Calculations on C3Cs4N6O3 (Pm, No. 6) with r2SCAN+rVV10 yield an average volume per atom of 20.6 Å³/atom.